monazite EuPO4, neutral oxygen vacancy defect (v_O) (site 2 of 4), 24-atom cell by PBEsol => mean outward displacement of first-shell atoms from the defect site 0.053 Å, greatest distance moved by any host atom 0.312 Å
CdInPSe (No. 160) by PBEsol => atomic volume 27 Å3/atom
MgZn3C4N8 (No. 5) by M06-2X => computed VBM–CBM gap 7.1 eV
CrCo2Ga Heusler alloy by r2SCAN (remark: doubtful: the average over energy may be far from the value at the Fermi level itself, and can even change the other way) => average DOS within approximately ±0.4 eV of the Fermi level 0.820 states/eV per atom